r2SCAN gives CrFe12Ge3 (Pm-3m) a mean Bader charge (Cr) of 0.55 e, a mean Bader charge (Fe) of 0.04 e and a mean Bader charge (Ge) of -0.36 e. r2SCAN predicts that IrLa2Sn2 (C2/m) has a mean Bader charge (La) of 1.48 e, a mean Bader charge (Ir) of -1.53 e and a mean Bader charge (Sn) of -0.71 e. r2SCAN predicts that Ni2PdPtV (P2_1/m) has a mean Bader charge (V) of 1.27 e, a mean Bader charge (Ni) of -0.04 e, a mean Bader charge (Pd) of -0.28 e and a mean Bader charge (Pt) of -0.91 e. r2SCAN+rVV10 gives AgTe2Se (I4/mmm) a mean Bader charge (Ag) of 0.24 e, a mean Bader charge (Te) of 0.10 e and a mean Bader charge (Se) of -0.43 e. r2SCAN gives Ge2SSe3Y6 (C2/m) a mean Bader charge (Y) of 1.75 e, a mean Bader charge (Ge) of -2.14 e, a mean Bader charge (Se) of -1.53 e and a mean Bader charge (S) of -1.64 e. r2SCAN gives B2CsNbO6 (Pmn2_1) a mean Bader charge (Cs) of 0.91 e, a mean Bader charge (Nb) of 2.93 e, a mean Bader charge (B) of 2.42 e and a mean Bader charge (O) of -1.45 e. r2SCAN+rVV10 predicts that Rb2Sc2HfTe6 (C2/m) has a mean Bader charge (Rb) of 0.79 e, a mean Bader charge (Sc) of 1.70 e, a mean Bader charge (Hf) of 1.90 e and a mean Bader charge (Te) of -1.15 e. r2SCAN predicts that Ba3Ag3Ga8 (Immm) has a mean Bader charge (Ba) of 1.18 e, a mean Bader charge (Ag) of -0.33 e and a mean Bader charge (Ga) of -0.32 e. r2SCAN+U predicts that FNp2O4 (C2/m) has a mean Bader charge (Np) of 2.70 e, a mean Bader charge (O) of -1.17 e and a mean Bader charge (F) of -0.74 e. r2SCAN gives Ti3In2Al (P4/mmm) a mean Bader charge (Ti) of 0.82 e, a mean Bader charge (In) of -0.84 e and a mean Bader charge (Al) of -0.78 e. r2SCAN gives Ga5PtTi6 (Immm) a mean Bader charge (Ti) of 1.05 e, a mean Bader charge (Pt) of -1.95 e and a mean Bader charge (Ga) of -0.87 e. r2SCAN predicts that AsC3Nb4 (P6_3/mmc) has a mean Bader charge (Nb) of 1.66 e, a mean Bader charge (C) of -1.85 e and a mean Bader charge (As) of -1.08 e.